{"formula": "TiN", "sg": "Fm-3m", "case": "cleavage through a sheet of Pt on Ti sites in the (100) plane, 2.79 Pt per nm² or 1 per 4 primitive cells of the plane, neutral cell, cut between atomic planes 2.12 Å apart, with Ti and N outermost on both sides", "xc": "DFT-r2SCAN", "remark": "not checked against measurements", "change in relaxed work of separation per Pt atom (bulk-to-surface segregation energy, negative if embrittling) [eV]": -2.06, "relative change in relaxed work of separation with respect to the pure crystal [%]": -31.2, "Griffith work of fracture after relaxation (both fracture surfaces together) [J/m²]": 2.04}